crystal & space group & functional & result \\
\hline
gadolinium zirconium oxide Gd$_{4}$Zr$_{3}$O$_{12}$ & P$\bar{1}$ & HSE06 & computed smallest direct gap 5.78 eV \\
O$_{2}$PdPoRb$_{5}$ & P4/mmm & HSE06 & computed smallest direct gap 1.78 eV \\
CuPPtS$_{2}$ & Cmc2$_{1}$ & HSE06 & computed smallest direct gap 1.26 eV; computed electronic band gap E$_{g}$ with SOC included 0.71 eV; computed spin-orbit-corrected direct band-gap energy 1.30 eV \\
europium nickel titanium oxide Eu$_{4}$NiTi$_{3}$O$_{12}$ & P$\bar{1}$ & HSE06 & computed smallest direct gap 0.22 eV \\
manganese scandium indium selenide MnScInSe$_{3}$ & P2$_{1}$/m & HSE06 & computed smallest direct gap 1.84 eV \\
barium plutonium chloride Ba$_{4}$PuCl$_{10}$ & I4/m & HSE06 & computed smallest direct gap 1.95 eV \\
C$_{32}$H$_{28}$MnO$_{10}$ & P$\bar{1}$ & HSE06 & computed smallest direct gap 2.71 eV \\
CaTeO$_{3}$ (calcium tellurite) & P2$_{1}$ & HSE06 & computed smallest direct gap 4.42 eV; computed electronic band gap E$_{g}$ with SOC included 4.41 eV; computed spin-orbit-corrected direct band-gap energy 4.41 eV \\
C$_{11}$H$_{9}$Cl$_{2}$NO$_{5}$ & P$\bar{1}$ & HSE06 & computed smallest direct gap 2.35 eV; computed electronic band gap E$_{g}$ with SOC included 2.35 eV \\
lead mercury protactinium bromide PbHgPaBr$_{6}$ & P$\bar{3}$1c & HSE06 & computed smallest direct gap 2.80 eV \\
lanthanum yttrium zirconium oxide La$_{3}$YZr$_{4}$O$_{14}$ & R$\bar{3}$m & HSE06 & computed smallest direct gap 5.31 eV; computed electronic band gap E$_{g}$ with SOC included 5.26 eV \\
potassium bismuth beryllium fluoride KBiBeF$_{6}$ & P2$_{1}$/m & HSE06 & computed smallest direct gap 7.04 eV; computed electronic band gap E$_{g}$ with SOC included 5.88 eV; computed spin-orbit-corrected direct band-gap energy 5.94 eV \\
Br$_{5}$Te$_{4}$U & P$\bar{1}$ & HSE06 & computed smallest direct gap 1.92 eV \\
ScAgCaTe3 & C2/m & HSE06 & computed smallest direct gap 0.89 eV; computed electronic band gap E$_{g}$ with SOC included 0.57 eV; computed spin-orbit-corrected direct band-gap energy 0.84 eV \\
sodium lead tantalum oxide NaPbTaO$_{5}$ & C2/c & r2SCAN & computed smallest direct gap 1.62 eV; computed electronic band gap E$_{g}$ with SOC included 1.65 eV \\
magnesium scandium indium telluride MgScInTe$_{3}$ & Cmcm & HSE06 & computed smallest direct gap 1.63 eV; computed electronic band gap E$_{g}$ with SOC included 1.19 eV; computed spin-orbit-corrected direct band-gap energy 1.53 eV \\
Br$_{2}$I$_{2}$Nb & Immm & r2SCAN+rVV10 & computed smallest direct gap 1.07 eV; computed electronic band gap E$_{g}$ with SOC included 1.00 eV \\
barium indium phosphide BaIn$_{2}$P$_{2}$ & P2/m & r2SCAN+rVV10 & computed smallest direct gap 0.91 eV \\
sodium magnesium beryllium fluoride NaMgBeF$_{5}$ & C2/c & HSE06 & computed smallest direct gap 9.54 eV; computed electronic band gap E$_{g}$ with SOC included 9.53 eV \\
ThSn2O6 & C2/m & r2SCAN & computed smallest direct gap 3.57 eV; computed electronic band gap E$_{g}$ with SOC included 3.40 eV \\
C$_{13}$H$_{8}$F$_{2}$N$_{4}$S & C2/c & r2SCAN+rVV10 & computed smallest direct gap 1.51 eV \\
cesium lutetium sulfide CsLuS$_{2}$ & P6$_{3}$/mmc & HSE06 & computed smallest direct gap 3.90 eV; computed electronic band gap E$_{g}$ with SOC included 2.99 eV \\
EuMnOSe & Cmc2$_{1}$ & HSE06 & computed smallest direct gap 1.86 eV \\
zinc scandium chromium oxide ZnScCrO$_{4}$ & Imma & HSE06 & computed smallest direct gap 4.76 eV \\